* Y3Bi13O24 in R3, No. 146: DFT (r2SCAN) ρ_calc 8.08 g/cm³, decomposition energy ΔEd (compound minus competing phases) 17 meV per atom, energy of cohesion 4.52 eV atom⁻¹
* ZrZn2Al in P4/mmm: DFT (r2SCAN) ρ_calc 6.26 g/cm³, decomposition energy ΔEd (compound minus competing phases) -1 meV per atom, energy of cohesion 3.49 eV atom⁻¹, electronic DOS g(EF) 0.30 per eV per atom
* Cu3S2 in Ia-3, No. 206: DFT (r2SCAN) ρ_calc 5.41 g/cm³, decomposition energy ΔEd (compound minus competing phases) 20 meV per atom, energy of cohesion 3.77 eV atom⁻¹, electronic DOS g(EF) 0.63 per eV per atom
* PuO2(SO4) in P2_1/c, No. 14: r2SCAN+rVV10 ρ_calc 5.18 g/cm³, decomposition energy ΔEd (compound minus competing phases) -51 meV per atom, energy of cohesion 5.11 eV atom⁻¹
* Sc4Ir7As6 in Im-3m, No. 229: revTPSS ρ_calc 12.19 g/cm³, electronic DOS g(EF) 0.35 per eV per atom
* CdZnS2 in R32: r2SCAN+rVV10 ρ_calc 3.67 g/cm³, decomposition energy ΔEd (compound minus competing phases) 168 meV per atom, energy of cohesion 3.00 eV atom⁻¹
* SnTa2O6 in Pnma, No. 62: DFT (r2SCAN) ρ_calc 7.84 g/cm³, decomposition energy ΔEd (compound minus competing phases) 58 meV per atom, energy of cohesion 6.71 eV atom⁻¹
* MgF2 in P2/m, No. 10: DFT-PBEsol ρ_calc 2.86 g/cm³, decomposition energy ΔEd (compound minus competing phases) 87 meV per atom [expt.: MgF2 (P42/mnm): density = 3.148 g/cm³ (theoretical density)]
* Li13Zn11N12 in P1: DFT (r2SCAN) ρ_calc 4.70 g/cm³, decomposition energy ΔEd (compound minus competing phases) 29 meV per atom, energy of cohesion 2.98 eV atom⁻¹, electronic DOS g(EF) 0.17 per eV per atom
* BeB2 in P-3m1, No. 164: DFT (r2SCAN) ρ_calc 2.32 g/cm³, energy of cohesion 5.29 eV atom⁻¹, electronic DOS g(EF) 0.141 per eV per atom [expt.: BeB2 (phase not stated): density = 2.42 g/cm³ (theoretical density)]
* TiO2 in Pbca, No. 61: DFT (r2SCAN) ρ_calc 4.71 g/cm³, decomposition energy ΔEd (compound minus competing phases) 71 meV per atom, energy of cohesion 6.71 eV atom⁻¹ [expt.: TiO2 (rutile, P42/mnm): density = 4.25 g/cm³ (synthetic), cohesive energy = 6.6 eV per atom]
* Bi16CuZr15O56 in P1, No. 1: DFT (r2SCAN) ρ_calc 7.28 g/cm³, decomposition energy ΔEd (compound minus competing phases) 46 meV per atom, energy of cohesion 5.71 eV atom⁻¹
* CsHf6Zr3N12 in P-31m, No. 162: DFT (r2SCAN) ρ_calc 6.92 g/cm³, decomposition energy ΔEd (compound minus competing phases) 113 meV per atom, energy of cohesion 6.81 eV atom⁻¹, electronic DOS g(EF) 0.29 per eV per atom
* chlorargyrite (AgCl): r2SCAN+rVV10 ρ_calc 5.72 g/cm³, decomposition energy ΔEd (compound minus competing phases) -49 meV per atom, energy of cohesion 2.91 eV atom⁻¹ [expt.: density = 5.5 g/cm³ (cerargyrite, specific gravity, rounded), cohesive energy = 533.3 kJ/mol (enthalpy of atomisation at 298 K)]
* Ni4TiGeRe4Te2O28 in P312, No. 149: DFT (r2SCAN) ρ_calc 5.78 g/cm³, decomposition energy ΔEd (compound minus competing phases) 31 meV per atom, energy of cohesion 5.15 eV atom⁻¹
* Ca6ZrO8 in Fm-3m, No. 225: DFT (r2SCAN) ρ_calc 3.51 g/cm³, decomposition energy ΔEd (compound minus competing phases) 16 meV per atom, energy of cohesion 6.06 eV atom⁻¹
* Ba3AuO4 in Cmmm: r2SCAN+rVV10 ρ_calc 7.30 g/cm³, energy of cohesion 4.98 eV atom⁻¹
* ErNiGe3 in Cmmm, No. 65: DFT (r2SCAN) ρ_calc 8.41 g/cm³, decomposition energy ΔEd (compound minus competing phases) -9 meV per atom, electronic DOS g(EF) 0.25 per eV per atom
* alpha-LiAlO2 in R-3m, No. 166: r2SCAN+rVV10 ρ_calc 3.45 g/cm³, decomposition energy ΔEd (compound minus competing phases) -89 meV per atom, energy of cohesion 5.78 eV atom⁻¹ [expt.: density = 3.4 g/cm³ (α, theoretical density)]
* Ga3I in I-42d: r2SCAN+rVV10 ρ_calc 4.75 g/cm³, decomposition energy ΔEd (compound minus competing phases) 188 meV per atom, energy of cohesion 2.64 eV atom⁻¹
* BaSrSb in I4/mmm: r2SCAN+rVV10 ρ_calc 4.76 g/cm³, decomposition energy ΔEd (compound minus competing phases) -10 meV per atom, energy of cohesion 3.43 eV atom⁻¹, electronic DOS g(EF) 0.23 per eV per atom
* MnFe2VSb(PO4)6 in R3, No. 146: r2SCAN+U ρ_calc 3.45 g/cm³, decomposition energy ΔEd (compound minus competing phases) 11 meV per atom
* K2PdSi5S12 in C2/m: DFT (r2SCAN) ρ_calc 2.10 g/cm³, decomposition energy ΔEd (compound minus competing phases) 46 meV per atom, energy of cohesion 4.10 eV atom⁻¹
* CuPt7Sn8Te8 in P1: r2SCAN+rVV10 ρ_calc 10.02 g/cm³, decomposition energy ΔEd (compound minus competing phases) 30 meV per atom, energy of cohesion 4.45 eV atom⁻¹